Simulation summary

Compound, Space group, Theory, ΔH_f [eV atom⁻¹]
GaAlAs2, R-3m, DFT (PBEsol), -0.13
orthorhombic InGaBP3, Imm2, r2SCAN meta-GGA, -0.16
perovskite-type YRh3B, -, DFT-LDA, -0.78
tetragonal Zr2NbCN2, I4mm, DFT (PBE), -1.32